DFT results

crystal  system  theory  remark  longest chlorine-silicon bond length in the adsorbate [Å]  Si-H bond length of the adsorbed species [Å]
SiHCl$_3$ adsorbate on Si-terminated Mo$_3$Si(110) bearing 14.8 F atoms nm⁻²  surface cell area 1.35 nm²  rev-vdW-DF2  the surface itself rearranges; the layer rearranges into a lower form than its reference; may include a further rebuilding of the surface  2.05  1.48